Computed values

crystal; symmetry; theory; formation energy from the elements [eV per atom]; measured
Y-Rh-In compound YRhIn2; Cmcm, No. 63; r2SCAN; -0.73; -
Li3Fe3MoO8; R-3m; r²SCAN+U; -1.87; -
Fe3CoP2 (iron cobalt phosphide); Pmc21, No. 26; r2SCAN; -0.38; -
BiCrF8; C2/c; r²SCAN+U; -2.35; -
Li-Mg-Pd-In compound Li2MgPd3In2; Pm, No. 6; r²SCAN+rVV10; -0.53; -
C2Cl2O4Zn; P-1, No. 2; r²SCAN+D4; -1.32; -
BaCrCl4 (barium chromium chloride); I4/mcm, No. 140; r²SCAN+rVV10; -2.20; -
magnesium dihydroxide; P31m, No. 157; r²SCAN+rVV10; -1.84; Mg(OH)2 (brucite, P-3m1): formation enthalpy = -924.66 kJ/mol (298.15 K)
Sr2NH; R-3m; r²SCAN+rVV10; -0.81; -
AlFeH2O4; Pm, No. 6; r2SCAN; -1.93; -
MnNi6Ge4Si2; P6/mmm; r2SCAN; -0.29; -
TlCrSnS4 (thallium chromium tin sulfide); Pm, No. 6; r²SCAN+rVV10; -0.73; -